compound; symmetry; system; theory; remark; result
ordered PdBiTe₀.₂₅Se₀.₇₅; R3, no. 146; -; PET-MAD-S 1.6 (machine-learned potential); -; "transverse speed of sound in a polycrystal 1.692 km/s; elastic Debye temperature 197.1 K"
V2GaC; P63/mmc; Au substituting for V, 1 in 16; HSE; -; density of states within about 0.4 eV of the Fermi level 0.440 states/eV per atom
SnGeBi₂Te₅; R3m, no. 160; Ge(Sn)⁰, 36-atom cell, chemical potentials of the pure elements; MACE-MPA-0 (machine-learned potential); doubtful: it includes the strain energy of another functional's geometry; defect formation energy 0.28 eV
Zn₂HgSSe₂; Cm, no. 8; (010)-oriented surface, slab thickness = 4.0 Å; HISS; -; ionization energy 6.64 eV